{"compound": "C6H18Cl2MnN18O4", "space_group": "P3", "method": "HSE06", "calculated smallest direct band-gap energy E_g,dir [eV]": 5.28}
{"compound": "Cl6Cs2TcTl", "space_group": "Fm-3m", "method": "HSE06", "calculated smallest direct band-gap energy E_g,dir [eV]": 2.03}